Calculated properties

crystal, system, functional, remark, result
bare RuAl(110), "surface Al atom (bonded to 6 Ru and Al, and to O of the adsorbate; 0.2 Å above the adsorbate-free surface's top heavy atom) beside reacted RuO4 (split into O2Ru (on Al and Ru) and 2 × O (on Al and Ru)), coverage 1.00 per nm²", PBEsol ΔSCF on r²SCAN+rVV10 geometries, "its lab check passed, but had no case like this; its calibration, in a metal, may not carry over; other products may be lower", Al 2p3/2 XPS peak position on a Fermi-referenced binding-energy scale calibrated with one measured line 72.15 eV
a-InGaZnO₄ (cooling rate 3 K/ps), "O atom (neighbours Ga at 1.88 Å (which has 4 O), Ga at 1.89 Å (4 O), In at 2.17 Å (5 O); H at 2.22 Å; 2.22 Å from the defect) at interstitial H (charge 0; as H on metal; nearest metals Zn at 1.8 Å, Ga at 2.1 Å, Ga at 2.4 Å, Ga at 2.6 Å and Ga at 3.3 Å)", HSE06 on r²SCAN geometries, a learned potential made the glass; the structure isn't a minimum in HSE06; this form is never the stable one in HSE06, ¹⁷O isotropic hyperfine coupling constant -36.1 MHz; principal value of A(¹⁷O) with the smallest magnitude -22.1 MHz; principal ¹⁷O hyperfine coupling constant of intermediate magnitude -22.3 MHz; principal ¹⁷O HFCC (largest in magnitude) -63.8 MHz
monoclinic hafnium oxide, "cobalt on the hafnium site (Co_Hf), charge -2, spin 3/2, about C1 symmetry, nucleus: O with 3 Hf at 2.09 to 2.17 Å and 1 Co at 2.29 Å, 2.29 Å from the atom with the most spin", PBEsol on HSE06 geometries, -, ¹⁷O isotropic hyperfine coupling constant -10.3 MHz; anisotropic ¹⁷O hyperfine coupling constant b (A∥ = a + 2b) -2.21 MHz; ¹⁷O CQ -1.10 MHz; net spin within the atom's Voronoi cell 0.033 electrons
the reaction Ni(CH3NC(CH3)NCH2)* → Ni* + CH3NC(CH3)NCH2* on Ni(111), -, optB88-vdW//rev-vdW-DF2, this method puts whole depositions too far uphill, ΔEr (each adsorbed species calculated separately) 0.13 eV
amorphous Si3N4 with 4.3 NH2 and 4.3 NH per nm², "reaction Ru(tmm)(CO)3 → Ru(tmm)(CO)2* + CO (Ru(tmm)(CO)3 = tricarbonyl(trimethylenemethane)ruthenium) at a full inhibitor layer of HCOOH (bound by HCOOH + NH2* → CHO2* + NH3; 4.3 per nm²), 1.16 nm² cell, gas at 10 Pa", transition-state theory on rev-vdW-DF2//r²SCAN+rVV10, not checked against measurements; its edge-sharing tetrahedra may be unusually reactive; one patch of a glass that a learned potential made; the slab has a lower form; with estimated vibrations, "Ea for desorption of the gaseous product (Arrhenius, 250 °C) 0.20 eV; lg(k_des/s⁻¹) for gaseous product desorption, T = 250 °C 12.3"
elementary step cyclo[C(CHC)CHCHCHCHCH]* + O* -> cyclo[C(CC)CHCHCHCHCH]* + OH* on the Ru(101̄5) surface, -, rev-vdW-DF2, not checked against measurements, ΔEr (each adsorbed species calculated separately) 0.46 eV
bare Mo(110), "tetrakis(dimethylamido)hafnium adsorbed on a full inhibitor layer of acetic acid (bound by AcOH → C2H3O* + O* + ½ H2; 3.9 per nm²), 1.54 nm² cell, gas at 10 Pa", transition-state theory on optB88-vdW//r²SCAN+rVV10, not checked against measurements; with estimated vibrations, "log10 θeq of the intact molecule at 250 °C, neglecting reactions -5.7"
magnesium oxide, "carbon on the oxygen site (C_O), in its lowest form at each charge", r²SCAN, the supercell may bias an open shell's anisotropy; not checked against measurements, "dE_f/dε_∥ ((001) biaxial strain, tension positive, charge state -1, EF = E_VBM) -139 meV/%; minimum ∂E_form/∂ε over orientations, uniaxial tension along [110] with lateral relaxation, charge state -1, Fermi level at Ev -87 meV/%; formation energy change per unit tensile strain under [110] uniaxial stress, highest value over orientations, q = -1, EF at the valence band maximum -45 meV/%"
otherwise H-terminated Si(110), "reaction Si2H6(g) → Si2H5* + H* (dissociative adsorption) at two top atoms that surface each other across a trough (bare Si and bare Si), 1.25 nm² cell", HSE06-D3(BJ)//r²SCAN+rVV10, not checked against measurements, E_ads of the unreacted molecule (negative = bound) -0.42 eV; reaction energy relative to the separated reactants -2.67 eV
gaseous CuBr2⁺, "triplet, cation of: copper dibromide", ωB97X-D3(BJ), a ground state's spin is unsure, Cu–Br distance (center to ligand) 2.263 Å; Br–Cu–Br angle 179 degrees
gaseous Nb(N(CH3)2)5, 10 Pa in 100 Pa of N2, unimolecular rate theory on PBE0-D3(BJ), the same calculation in ωB97M-V missed its lab check on main-group rates, "upper bound on the total one-step unimolecular decomposition rate constant, as log10(k/s⁻¹), at 100 °C -3.1; upper bound on the total one-step unimolecular decomposition rate constant, as log10(k/s⁻¹), at 200 °C 0.4; upper bound on the total one-step unimolecular decomposition rate constant, as log10(k/s⁻¹), at 300 °C 2.9; upper bound on the total one-step unimolecular decomposition rate constant, as log10(k/s⁻¹), at 400 °C 5.1; temperature where the upper bound to the summed rate of one-step unimolecular decomposition pathways equals 0.01 s⁻¹ 125 °C"
gas-phase dissociative ionization e⁻ + MoCp2(NH2)2 → MoCp(NH2)2⁺ + Cp + 2 e⁻, -, ωB97M-V//ωB97X-D3(BJ), not checked against measurements; a ground state's spin is unsure, thermochemical threshold at 0 K 8.31 eV
phosphorus at the coincidence-lattice interface between Ru(0001) and the Si-terminated (111) face of cubic 3C-SiC, "substituting for Ru 1.2 Å from the interface plane, one solute atom per 0.76 nm², matched at 4:3 surface cells, rotated by 30°, SiC strained by 1.4% and 1.4%", r²SCAN, "not checked against measurements; an idealized interface, with no sites tried inside the SiC", E_seg relative to a substitutional site in bulk Ru (negative if bound) -0.89 eV
"thermal RhSi ALD (first pulse: RhF₆, second pulse: SiH₃CH₃, substrate: Si-terminated RhSi(011), prototype: MnP, axes: b < a < c)", "doses: 10 Pa for 2 s then 100 Pa for 10 s, with 5 s purges", a mean-field microkinetic model on RPBE//rev-vdW-DF2 (worse than guessing on published processes), "this model missed its lab check; some by-products' volatility is assumed; saturation is unsure, as dense layers rebuild the surface; a dose's limit may be the assumed depth at some temperatures", "T_low of the atomic layer deposition window, scanned from 50 to 400 °C 150 °C"
"dried a-SiO₂ with strained, exposed Si atoms and 1.4 free OH groups per nm²", "C atom (in C4H10N; bonded to 2 H, N and C; one of 2 alike) of reacted SiH2(NEt2)2 (split into C4H12NSi (on O) and C4H10N (on Si)), coverage 0.69 per nm²", PBEsol ΔSCF on r²SCAN+rVV10 geometries, "not checked against measurements; one small patch, and a learned potential made the glass; the surface is metastable, as it has a lower form; other products may be lower", "core-level C 1s binding-energy shift (relative to C bonded to 2 H, N and C in gaseous SiH2(NEt2)2) 0.00 eV"
"Al,Nb:Hf₀.₅Zr₀.₅O₂, orthorhombic Pbcn, 12.5% Al + 12.5% Nb on cation sites", "stress-free, one quasi-random Hf12Zr12Al4Nb4O64 cell", r²SCAN+rVV10, -, average effective coordination number of Al 5.5; average first-shell bond length of Al 1.938 Å; average effective coordination number of Hf 5.7; average first-shell bond length of Hf 2.071 Å; average effective coordination number of Zr 5.7; average first-shell bond length of Zr 2.087 Å